Simulation summary

Calculations on Y3ScCSb2 (space group Immm) with r2SCAN yield a density of states at the Fermi energy including spin-orbit interaction of 0.57 per eV per atom.

With r2SCAN, we obtain for PbMgCd2F8 (space group P2/m) a Bader volume averaged over Pb sites of 21.8 Å^3, a Bader volume averaged over Mg sites of 4.6 Å^3, a Bader volume averaged over Cd sites of 14.8 Å^3 and a Bader volume averaged over F sites of 15.4 Å^3.

Calculations on V10Si6P (space group P-31m) with r2SCAN yield a 3d-projected local density of states at the Fermi level per eV per vanadium atom of 0.98, a 3p-projected local density of states at the Fermi level per eV per silicon atom of 0.061 and a 3p-projected local density of states at the Fermi level per eV per phosphorus atom of 0.044.

With r2SCAN+rVV10, we obtain for Rb4Pr3NpS8 (space group R-3m) (remark: 4f levels left out) an energy above hull (E_hull) of 0.0 meV atom⁻¹, a crystal density of 4.45 g cm⁻³, a non-4f contribution to the total magnetic moment of 4 μB per formula unit and a formation energy with SOC of -2.049 eV per atom.

Calculations on C16H10N4O4 (space group P-1) with r2SCAN+rVV10 yield an atomic volume of 10.6 Å³/atom.

With r2SCAN+rVV10, we obtain for SrRuP (space group P4/nmm) a Ru 4d orbital occupancy per atom of 7.6, a centre of gravity of the occupied Ru 4d states with respect to the Fermi energy of -2.86 eV, a P 3p orbital occupancy per atom of 3.8 and a centre of gravity of the occupied P 3p states with respect to the Fermi energy of -4.31 eV.

With r2SCAN shifted to the HSE06 gap, we obtain for Ba2IrH5 (space group I4mm) an ordinary refractive index at 589 nm of 2.09 and an index of refraction along c at a wavelength of 589 nm of 2.59.

With r2SCAN, we obtain for TlHPO3 (space group P2_1/c) a ΔE_f of -1.63 eV per atom.

Calculations on ordered Mg0.5Zn0.5TiPd2 (space group R-3m) with r2SCAN yield a 400–700 nm absorption cross section per volume of a sphere in water in the small-particle limit of 18 μm²/μm³ and a 700–1350 nm absorption cross section per volume of a sphere in water in the small-particle limit of 7.1 μm²/μm³.

Calculations on BaAl11 (space group I4_1/amd) with r2SCAN yield a 400–700 nm absorption cross section per volume of a sphere in water in the small-particle limit of 5.7 μm²/μm³ and a 700–1350 nm absorption cross section per volume of a sphere in water in the small-particle limit of 1.3 μm²/μm³.

With r2SCAN, we obtain for ScZr2In (space group I4/mmm) a 400–700 nm absorption cross section per volume of a sphere in water in the small-particle limit of 15 μm²/μm³ and a 700–1350 nm absorption cross section per volume of a sphere in water in the small-particle limit of 4.5 μm²/μm³.

With HSE06, we obtain for Cu3TiCl2F6 (space group C2/m) a calculated E_g (direct) of 0.33 eV.

With r2SCAN, we obtain for Li3In(PO4)2 (space group C2/m) a hole effective mass along [010] of 1.3 m_e, a hole effective mass at 4° from the normal to the ab plane of 2.6 m_e and a m* of holes at 4° from the a-axis of 6.3 m_e.

Calculations on CsCuRhF6 (space group Imma) with r2SCAN+U yield a Cs 5p orbital occupancy per atom of 6.0, an occupied Cs 5p band centre relative to the VBM of -6.94 eV, a Cu 3d orbital occupancy per atom of 9.1, an occupied Cu 3d band centre relative to the VBM of -3.98 eV, a Rh 4d orbital occupancy per atom of 7.1 and an occupied Rh 4d band centre relative to the VBM of -2.01 eV.

Calculations on Y3Sc2Sb3 (space group P6_3/mcm) with r2SCAN+rVV10 (remark: metallic, and in good metals electrons carry most of the heat) yield a B/G of 1.61, a longitudinal sound velocity of 4.80 km s⁻¹, a shear wave velocity of 2.80 km s⁻¹, an average elastic wave velocity v_m of 3.10 km s⁻¹, a Θ_D of 315 K and a minimum lattice thermal conductivity of 0.67 W/mK.

With r2SCAN, we obtain for La5Pt2Si2 (space group Cmce) (remark: elastically unstable) an elastic constant C11 of 89.5 GPa, an elastic constant C12 of 48.2 GPa, an elastic constant C13 of 49.5 GPa, an elastic constant C22 of 116 GPa, an elastic constant C23 of 45.7 GPa and an elastic constant C33 of 104 GPa.